Simulation summary

Compound  Space group  Functional  Energy of formation [eV per atom]
NiPt6Cu  No. 12  r²SCAN  -0.1
Ba3Fe3N5  No. 2  r²SCAN  -0.6
Mg2Au3Sn  P4/mmm  r²SCAN  -0.4
KMg(NH)(NH2)  No. 62  r²SCAN  -0.6
Ba6PS2At3  C2/m  r2SCAN+rVV10  -1.8
Ta4WC5  No. 166  r²SCAN  -0.5
CaY4S6  No. 63  r²SCAN  -2.4
KCr2SnO8  No. 1  r2SCAN+U  -1.8